Computed values

Crystal & Space group & Functional & Shear modulus G [GPa] & Elastic modulus (E) [GPa] \\
\hline
LiReO4 & I41cd & r²SCAN & 11 & 30 \\
Al1 Co2 Fe4 Mn1 & Pmma, orthorhombic & r²SCAN & 88 & 223 \\
Fe4 Mn1 Si3 & Im-3m, cubic & r²SCAN & 176 & 433 \\
Al1 Y3 & Pm-3m, cubic & r²SCAN & 32 & 80 \\
Cs2ZrSnTe4 & P2/c & r²SCAN+rVV10 & 17 & 44 \\
Te2 Zr1 & Pnma, orthorhombic & r²SCAN & 24 & 61 \\
Cl4 Sn1 & P21/c, monoclinic & r²SCAN+rVV10 & 5 & 14 \\
LiBC & Cmce & r²SCAN & 58 & 151 \\